{"formula": "In5Ga3Te2Se6", "sg": "Cm, monoclinic", "case": "2D sheet, 1 monolayer", "xc": "rVV10", "conduction band minimum below the vacuum level [eV]": 4.56}